{"formula": "orthorhombic CdIn2GeSb2As2", "sg": "Fmm2, No. 42", "xc": "HSE06 hybrid DFT", "enthalpy of mixing ΔH_mix from the I-42m end members CdIn2GeAs4 and CdIn2GeSb4 [meV/atom]": 25.83}